Simulation summary

With r2SCAN meta-GGA, we obtain for the (100) surface of Ca12Al8Sb15As (Pm) a surface energy σ of 0.64 J/m^2.